Computed values

When InGa2As3 in C2221 is calculated with r²SCAN (remark: doubtful: it includes the strain energy of another functional's geometry), the formation enthalpy is -0.4 eV atom⁻¹.
We ran SevenNet-l3i5 (machine-learned potential) on HfTi2GeO8 in Pmmm and found that its formation enthalpy is -2.8 eV atom⁻¹.